DFT results

[r²SCAN] Ti₂ZrMoC₄ (#160), (112̄0) surface plane, film 6.2 angstroms in thickness: WF = 3.5 eV
[GGA-PBEsol] germanium phosphide, arsenic on the phosphorus site in a sheet, 1 of 18 replaced: substitution energy = 0.0 eV
[MS1] MgB2, (10-11) film, about 11 Å thick, with Au for the outermost Mg: density of electronic states g(E) within roughly 0.2 eV on either side of the Fermi level = 0.142 states/eV per atom
[LDA] Mg3YSc3 (P63/m), (0001) surface, 5.2 Å film: calculated band gap = 0.0 eV
[GGA-PBEsol] TaRu₂Fe (#225): volume = 14 Å³/atom
[r²SCAN] Ge₆Sn₃SiC₆ (#6): ΔH_mix relative to Ge₃Si₂C₃ (Fmm2) and Ge₃Sn₂C₃ (Fmm2) = 10.10 meV atom⁻¹
[HSE] Ti₃SnC (#127), (100) surface plane, film 5.9 angstroms in thickness: WF = 2.6 eV
[r²SCAN] In₃Ga₃P₂Sb₂As₂ (#5): volume = 27 Å³/atom
[r²SCAN] WMo₃ (#225), (110) surface plane, film 8.9 angstroms in thickness: surface formation energy = 3.2 J/m^2
[r²SCAN] HfFe₄Pt (#216), vanadium on the hafnium site, 1 of 4 replaced (remark: doubtful): substitution energy = 0.9 eV
[HSE] L12 NbRh₃, (311) surface plane, film 4.6 angstroms in thickness (remark: doubtful: it includes the strain energy of another functional's geometry): surface formation energy = 2.8 J/m^2
[r²SCAN] Sn₃GeSi₁₀ (#160), neutral vacant silicon site (site 7 of 10), 42-atom simulation cell: maximum host-atom displacement = 2.132 Å
[r²SCAN] PbSi₇C₂ (#8): volume = 17 Å³/atom
[GGA-PBEsol] AlB2-type zirconium diboride, magnesium on the zirconium site, 1 of 8 replaced: substitution energy = 3.3 eV
[optB88-vdW] Hf₂Pt₉Bi (#123), neutral vacant platinum site (site 1 of 4), 24-atom simulation cell: density of electronic states g(E) within roughly 0.4 eV on either side of the Fermi level = 0.444 states/eV per atom
[r²SCAN] RbLiSnCl₆ (#149), (112̄0) surface plane, film 13.0 angstroms in thickness: VBM depth below vacuum = 6.8 eV
[MS2] germanium disulfide (#137): m_e* = 0.25 m0
[r²SCAN] Mg2SeTe (I-42d), (110) surface, 8.8 Å film: electron affinity (EA) = 3.0 eV
[DD-r2SCANH] YScO3 (Imma), Ba substituting for Y, 12.5% Ba: calculated largest gap near E_F = 3.997 eV, calculated gap between the highest occupied and lowest unoccupied levels = 2.362 eV, net magnetic moment of the simulation cell (spin only) = 1 μ_B, highest spin magnetic moment among all atomic sites = 0.814 μ_B [experiment: YScO3 (phase not stated): band gap 5.8 eV (film, co-sputtered on Ge)]
[GGA-PBEsol] CdHg₂Zn₃Te₆ (#8), neutral vacant zinc site (site 2 of 3), supercell size: 36 atoms, reference: pure elements: ΔE_f = 2.0 eV
[GGA-PBEsol] Mn12Ge5 (R32), neutral Mn vacancy (9-fold site), 34-atom cell, Mn-rich (remark: doubtful): ΔE_f = 0.5 eV
[HSE] Cs5CuAs2 (R-3m): calculated band gap = 1.4 eV
[GGA-PBEsol] Mg₂MnI₆, neutral vacant magnesium site in a sheet, supercell size: 36 atoms, reference: pure elements: ΔE_f = 3.7 eV
[HSE12s] NiAl₇ (#225), tin on the aluminum site (next to 12 Al), 1 of 28 replaced: density of electronic states g(E) within roughly 0.4 eV on either side of the Fermi level = 0.346 states/eV per atom
[HSE] Ti₅In₃ (#193), aluminum on the indium site, 1 of 12 replaced (remark: doubtful: it includes the strain energy of another functional's geometry): substitution energy = -0.6 eV
[BLYP] AuAsTe₄ (#12), (010) surface plane, film 4.2 angstroms in thickness (remark: doubtful): density of electronic states g(E) within roughly 0.2 eV on either side of the Fermi level = 0.584 states/eV per atom
[r2SCAN+D4] Rb₂CaZn₂S₄ (#12): m_e* = 0.30 m0
[r2SCAN+SOC] Y2Ge (P31m), As substituting for Ge (site 2 of 2), 1 in 9: density of electronic states g(E) within roughly 0.4 eV on either side of the Fermi level = 1.091 states/eV per atom
[rSCAN] Cs₂TlSb (#11), (010) surface plane, film 7.1 angstroms in thickness: electron affinity (EA) = 1.9 eV
[HSE] InGaAlSb₃ (#3), thallium on the indium site, 1 of 4 replaced (remark: doubtful: it includes the strain energy of another functional's geometry): substitution energy = 0.7 eV
[MACE-MPA-0 (machine-learned potential)] Y₂IrNiAl (#44), neutral vacant iridium site, supercell size: 30 atoms, reference: pure elements: ΔE_f = 2.7 eV
[SevenNet-l3i5 (machine-learned potential)] HfFeIr₂Co₂Ga₂ (#115), neutral antisite hafnium on the iridium sublattice, supercell size: 32 atoms, reference: pure elements: ΔE_f = 1.5 eV